Computed values

At the HSE06 level, B-site Ir (IrB) in cubic BAs shows a shortest Ir–As bond length, q = 0 of 2.25 Å, a displacement of Ir from the lattice site in charge state 0 of 0.28 Å, a shortest Ir–As bond length, q = -1 of 2.26 Å and a displacement of Ir from the lattice site in charge state -1 of 0.28 Å.